First-principles data

compound; system; functional; remark; common logarithm of the rate coefficient for the reverse process (per second) at 250 °C
bare amorphous HfO2 substrate; "reaction Ru(tmm)(CO)3 → RuC7H6O3* (in which its C bonds to the surface's O; Ru(tmm)(CO)3 = tricarbonyl(trimethylenemethane)ruthenium), 1.19 nm² supercell, gas pressure 10 Pa"; transition-state theory on ωB97M-V//r2SCAN+rVV10; "r2SCAN+rVV10 missed its lab check on sticking probabilities; one patch of a glass that a learned potential made"; 7.8